Calculated properties

Ti3Mn2In (P4/mmm, No. 123) was studied in DFT-r2SCAN, where its energy of formation equals -0.17 eV per atom.
Within DFT-r2SCAN, NdPtIn (11-20) (P-62m, No. 189) is found to have a surface energy of 1.19 J/m².
Within DFT-PBEsol, TlNi2S2 (I4/mmm, No. 139) is found to have an energy of formation of -0.37 eV per atom.
BaZrTe3 (Pnma) was studied in r²SCAN+rVV10, where its energy of formation equals -1.48 eV per atom.